Simulation summary

Compound & Symmetry & System & Functional & Lowest optical phonon at the zone centre (negative if imaginary) [cm⁻¹] \\
\hline
Ni3In & I4/mmm & - & HSE06 & 154.6 \\
Sc3Ga2Al2N7 & R-3m & - & PET-OMat-S (machine-learned potential) & 79.12 \\
Hf2CoN & Cmcm & -1.6% uniaxial strain along [010] & PET-MAD-S 1.6 (machine-learned potential) & 57.14 \\
Pd5Pb & R32 & - & PET-OMat-S (machine-learned potential) & 56.13 \\